{"formula": "SiCl3F_ads → SiCl2F_ads + Cl_ads on silicon-terminated TiSi2(111) with the C54 structure", "xc": "optB88-vdW//rev-vdW-DF2", "remark": "the same calculation in rev-vdW-DF2 missed its lab check", "barrier height from the adsorbed reactant to the transition state [eV]": 0.76, "transition-state energy referenced to the vapour-phase reactant [eV]": 0.28}
{"formula": "amorphous InGaZnO4", "case": "O atom (bonded to 2 In, 1 Ga and 1 Zn; 3.99 Å from the defect) at an O vacancy (charge 0; the missing O was bonded to 1 In, 1 Ga and 2 Zn; nearest metals Ga at 1.5 Å, Zn at 1.7 Å, In at 2.3 Å, Zn at 2.6 Å and Zn at 3.3 Å)", "xc": "LAK on r2SCAN geometries", "remark": "such values missed their lab check; a learned potential made the glass", "C_Q (e²qQ/h) of ¹⁷O [MHz]": -2.36}